Calculated properties

We ran HSE06+D3 on B1 LaSb and found that its energy of formation is -1.5 eV per atom. When LaSb (Fm-3m) is measured, the formation enthalpy is -70.8 kcal/mol (NaCl type).